[the study of doping limits (r2SCAN, against HSE06's band edges)] o-zirconium(IV) nitride: n-type doping limit below the conduction band minimum = -0.25 eV, p-type Fermi-level pinning energy above the valence-band maximum = 0.76 eV